| crystal | space group | system | theory | lattice constant a [Å] | lattice constant b [Å] | lattice constant c [Å] | density [g/cm³] | mean distance to the nearest neighbour [Å] | shortest distance from Co to its first shell of neighbours [Å] |
|---|---|---|---|---|---|---|---|---|---|
| vanadium cobalt silicide (VCoSi) | No. 38 | +1.5% biaxial strain in the (001) plane | PBEsol | 7.372 | 4.779 | 7.936 | 6.555 | 2.388 | 2.238 |